First-principles data

* amorphous InGaZnO₄ with a low mass density of 5.53 g cm⁻³, In atom (neighbours O at 2.15, 2.18, 2.20, 2.23 and 2.33 Å; H at 1.84 Å; nearest metal In at 3.15 Å; 1.84 Å from the defect) at interstitial H (charge -1; as H on metal; nearest metals In at 1.8 Å, In at 2.3 Å, Ga at 3.2 Å, Zn at 3.5 Å and Ga at 3.5 Å): DFT-r2SCAN (remark: not checked against measurements; a learned potential made the glass; usually not the lowest form at this charge; without the cell's charged background, about 0.2 eV higher per unit of positive charge; with the core hole its sign may differ) ΔEB(In 1s, initial state) with respect to the pristine-film In average -0.15 eV, defect-induced initial-state shift in the In 1s binding energy of the same atom -0.57 eV